At the vdW-DF2 level, Al2NP in P3m1 (biaxial ε_∥ = +0.5%, (0001) plane) shows a strain energy of 0.492 meV/atom and an average in-plane stress (tensile positive) of 1.047 GPa.
According to LDA, Bi6ZrHf2Ca3 in C2/m (remark: doubtful: it includes the strain energy of another functional's geometry) has an E_form of -0.54 eV atom⁻¹.
At the MACE-MPA-0 (machine-learned potential) level, ordered Cd0.4Hg0.6S0.2Se0.8 in R3m shows an E_form of -0.37 eV atom⁻¹.
According to r2SCAN+SOC, ZrTi4MoN6 in P3m1 (remark: doubtful: it includes the strain energy of another functional's geometry) has an E_form of -1.63 eV atom⁻¹.
At the HSE level, Al2B3N5 in I-4m2 (biaxial ε_∥ = +2%, (100) plane) shows a V/N of 7.7 A^3/atom.
According to r²SCAN, BaAg2Br8 in I422 (remark: doubtful: it relaxed to a cell whose proportions differ from the given one's by over 8%) has a lowest q = 0 optical phonon frequency ν_opt (minus sign if imaginary) of 30.63 cm^-1.
According to r²SCAN, Ti3Pd in Cmcm has a DOS within ~0.2 eV of E_F of 1.137 states/eV per atom.
According to GGA-PBEsol, Cd2YAsO6 in R3 has an elastic stiffness coefficient c13 of 111.2 GPa, an elastic stiffness coefficient c33 of 174.7 GPa, an elastic stiffness coefficient c44 of 77.51 GPa, a Hill-averaged Poisson ratio of 0.304, a longitudinal sound velocity v_l (polycrystalline) of 6.156 km/s and a v_t (polycrystal) of 3.268 km/s.
At the GGA-PBEsol level, InHgCsBr6 in P312 shows a V/N of 38.9 A^3/atom.
According to vdW-DF2, TiGaTa2C4 in P2/m has a V/N of 11.6 A^3/atom.
According to PET-OMat-S (machine-learned potential), TaMo5 in Cmmm (remark: without LO-TO splitting) has a highest Γ-point phonon frequency of 257 cm^-1.
At the HSE level, Zr4Pd4Li3Ag in Imm2 shows a V/N of 17.3 A^3/atom.